Computed values

[r2SCAN+rVV10] BiRhSe (P213, cubic): net magnetic moment μ = 0.0 μB per atom
[r2SCAN+rVV10] Li13Mg3 (Amm2, orthorhombic): net magnetic moment μ = 0.0 μB per atom
[r2SCAN+rVV10] Pb27RhTi2O33 (P1, triclinic) (remark: the magnetic order is undecided): net magnetic moment μ = 0.0 μB per atom
[r2SCAN+rVV10] NiOsSb4 (P2/m) (remark: the magnetic order is undecided): net magnetic moment μ = 0.0 μB per atom